{"formula": "Ti substituting for Si at the (011) twin boundary in C54 TiSi2", "case": "one antisite atom per 1.13 nm², with a the shortest axis and c the longest", "xc": "r2SCAN", "remark": "not checked against measurements", "minimum segregation energy over all sites, relative to a substitutional site in bulk TiSi₂ (negative if bound) [eV]": -0.08}